Calculated properties

r2SCAN with semicore states predicts that an amorphous multicomponent oxide with In, Ga and Zn cations in a mole ratio of 1:2:1 (non-defective) (remark: such values missed their lab check; a learned potential made the glass) has a mean size of the quadrupole coupling C_Q of ¹⁷O (mean over 8 quenched samples) of 4.13 MHz, a mean size of the quadrupole coupling C_Q of ¹⁷O (lowest of 8 quenched samples) of 3.94 MHz, a mean size of the quadrupole coupling C_Q of ¹⁷O (highest of 8 quenched samples) of 4.36 MHz, a scatter (1σ) of the mean size of the quadrupole coupling C_Q of ¹⁷O (over 8 quenched samples) of 0.16 MHz, a mean size of the quadrupole coupling C_Q of ⁶⁷Zn (mean over 8 quenched samples) of 23.4 MHz and a mean size of the quadrupole coupling C_Q of ⁶⁷Zn (lowest of 8 quenched samples) of 18.4 MHz.
LAK on r2SCAN geometries predicts that the 102 O atoms in amorphous multicomponent oxide with In, Ga and Zn cations in a mole ratio of 1:4:1 (undefected host, quenched structure no. 7) (remark: such values missed their lab check; a learned potential made the glass) has a mean size of the quadrupole coupling C_Q of ¹⁷O (over all) of 4.04 MHz, a mean size of the quadrupole coupling C_Q of ¹⁷O (over the 3 bonded to 2 metals) of 5.29 MHz, a mean size of the quadrupole coupling C_Q of ¹⁷O (over the 67 bonded to 3 metals) of 4.73 MHz and a mean size of the quadrupole coupling C_Q of ¹⁷O (over the 32 bonded to 4 metals) of 2.48 MHz.
LAK on r2SCAN geometries predicts that the 108 O atoms in amorphous indium-gallium oxide (1:5 In:Ga) (undefected host, quenched structure no. 4) (remark: such values missed their lab check; a learned potential made the glass) has a mean size of the quadrupole coupling C_Q of ¹⁷O (over all) of 4.50 MHz, a mean size of the quadrupole coupling C_Q of ¹⁷O (over the 4 bonded to 2 metals) of 5.58 MHz, a mean size of the quadrupole coupling C_Q of ¹⁷O (over the 91 bonded to 3 metals) of 4.75 MHz and a mean size of the quadrupole coupling C_Q of ¹⁷O (over the 13 bonded to 4 metals) of 2.46 MHz.
LAK on r2SCAN geometries gives the 98 O atoms in amorphous multicomponent oxide with In, Ga and Zn cations in a mole ratio of 3:1:1 (undefected host, quenched structure no. 8) (remark: such values missed their lab check; a learned potential made the glass) a mean size of the quadrupole coupling C_Q of ¹⁷O (over all) of 3.31 MHz, a mean size of the quadrupole coupling C_Q of ¹⁷O (over the 42 bonded to 3 metals) of 4.37 MHz and a mean size of the quadrupole coupling C_Q of ¹⁷O (over the 53 bonded to 4 metals) of 2.49 MHz.
r2SCAN with semicore states predicts that the 102 O atoms in amorphous multicomponent oxide with In, Ga and Zn cations in a mole ratio of 3:2:1 (undefected host, quenched structure no. 5) (remark: such values missed their lab check; a learned potential made the glass) has a mean size of the quadrupole coupling C_Q of ¹⁷O (over all) of 3.62 MHz, a mean size of the quadrupole coupling C_Q of ¹⁷O (over the 48 bonded to 3 metals) of 4.79 MHz, a mean size of the quadrupole coupling C_Q of ¹⁷O (over the 51 bonded to 4 metals) of 2.58 MHz and a mean size of the quadrupole coupling C_Q of ¹⁷O (over the 3 bonded to 5 metals) of 2.46 MHz.